With PBE+D3(BJ), we obtain for trigonal SSe₃TaW (P3m1) ((0001) plane strained biaxially by +1.5%) a strain perpendicular to the (0001) plane of -0.404 %.